DFT results

compound; space group; case; observed; method; remark; result
Ga3P2Sb; #156; arsenic-for-phosphorus substitution (site 4 of 4), sublattice concentration 1/12; -; DFT-PBE; -; "cell parameter a 4.059 Å; unit-cell parameter c 20.13 Å; average distance from the impurity site to the 4 nearest atoms 2.514 Å; atomic volume change ΔΩ/Ω0 0.692 %"
Bi2S3; #166; isolated sheet, 1L; -; DFT (LDA); -; EA 5.61 eV
Zn2Mg2Br3Cl5; #1; -; -; PBE+D3(BJ); -; volume per atom 23.3 Å^3/atom
PdCo3; #44; -; -; SevenNet-0 (machine-learned potential); -; volume per atom 12.2 Å^3/atom
ordered Mg0.75Cd0.25O(010) slab; #12; 4.6 Å thick layer; -; DFT-PBE; -; "average distance from each atom to its closest neighbor 2.102 Å; film thickness (nucleus to nucleus) 3.339 Å; minimum distance between any two atoms 1.996 Å"
Cr2SOBr2; -; isolated sheet; -; DFT-PBEsol; -; net magnetization 1.00 μ_B/atom
MgO; -; -; shear modulus 130 GPa (periclase, 298 K), Young's modulus 320 GPa (cubic), C11 293 GPa (cubic, single crystal, 298 K), C12 96.5 GPa (rock salt, single crystal, 293 K), C44 148 GPa (single crystal, 298 K, adiabatic), Poisson's ratio 0.18 (rock salt, 293 K); DFT-PBEsol; -; "VRH shear modulus G 127.7 GPa; VRH-averaged elastic modulus E 303.0 GPa; C11 300.5 GPa; C12 91.71 GPa; C44 146.0 GPa; Voigt-Reuss-Hill Poisson ratio ν_VRH 0.187"
zinc-blende BiIn(110) slab; -; 7.1 Å thick layer; -; optB88-vdW; doubtful; WF 4.27 eV
Hf2LaNaO6; #44; -; -; DFT-PBEsol; -; "mass per unit volume 7.769 g cm⁻³; average distance from each atom to its closest neighbor 2.128 Å; cell parameter a 5.750 Å; b 8.016 Å; unit-cell parameter c 5.703 Å; mean separation ⟨d⟩ between hafnium and its 6 closest neighbors 2.075 Å"
B1 LaSe(110) slab; -; 8.5 Å thick layer; -; DFT-PBEsol; -; density of states within about 0.2 eV of the Fermi energy 0.621 states/eV per atom
ferroelectric orthorhombic ZrO2(100) slab; -; 10.5 Å thick layer; -; DFT-PBEsol; -; ionization energy 7.34 eV
ordered AlP0.2As0.8(010) slab; #8; 8.0 Å thick layer; -; DFT-PBE; -; EA 4.29 eV
Fe6AlAsN2; I-42m; (100) surface, 7.8 Å film; -; PET-OMat-S (machine-learned potential); -; specific surface energy 1.61 J m⁻²
GeBi2Te4; R-3m; sheet, 1 layer; -; DFT (LDA); -; conduction-band effective mass 0.10 m_e
NaLaOSe; R3m; (11-20) surface, 12.0 Å film; -; PBE+D3; doubtful: it includes the strain energy of another functional's geometry; specific surface energy 0.74 J m⁻²
SnPbSSe(11-20) slab; #160; 4.2 Å thick layer; -; DFT-HSE06; -; ionization energy 5.08 eV